First-principles data

At the r2SCAN level, GeBi<sub>2</sub>S<sub>2</sub>Te<sub>2</sub> (space group Imm2, No. 44) (external pressure of 6 GPa) shows a mean atomic volume of 26.8 Å³/atom.
At the vdW-DF-C09 level, Na2CaGe (space group Fm-3m) shows a mean atomic volume of 23.7 Å³/atom.
According to r2SCAN, Sc<sub>5</sub>RuPd<sub>4</sub> (space group P4/mmm, No. 123) has a ΔE<sub>f</sub> of -0.90 eV/atom.
According to HSE06, SnSi<sub>5</sub>Ge<sub>6</sub> (space group C222, No. 21) has a computed lowest direct bandgap of 1.025 eV.
According to HSE06+D3, Hf<sub>2</sub>SnS<sub>5</sub>Se (space group P3m1, No. 156) ((0001) biaxial strain, ε = -3%) has a computed lowest direct bandgap of 2.070 eV, a directionally averaged hole effective mass (harmonic mean) of 0.294 m_0, a strain energy per atom of 23.56 meV/atom and a ⟨σ<sub>∥</sub>⟩ (tension positive) of -5.535 GPa.
According to r2SCAN, GaAl<sub>2</sub>P<sub>3</sub> (space group Cc, No. 9) (+1% uniaxial strain parallel to [100]) has an average electron effective mass of 0.34 m_0.
According to r2SCAN, YIrH<sub>6</sub> (space group R-3m, No. 166) has a computed lowest direct bandgap of 3.159 eV.
According to HSE06, NaLiBeGeSe<sub>4</sub> (space group I-4, No. 82) (-0.5% uniaxial strain parallel to [001]) has an average lateral strain of 0.170 %.
At the MACE-MPA-0 (machine-learned potential) level, Ta3Ti5 (space group R32) shows a bulk modulus of 129 GPa.
At the HSE06+D3 level, GeH3BCl5NSi (space group P21/m) shows a mean atomic volume of 21.3 Å³/atom.
According to WC, GaMnRh2 (space group P4/mmm) (remark: doubtful: it includes the strain energy of another functional's geometry) has a ΔE<sub>f</sub> of -0.46 eV/atom.
According to r2SCAN, GeSc<sub>2</sub>S<sub>4</sub> (space group Cccm, No. 66) has an average electron effective mass of 0.51 m_0.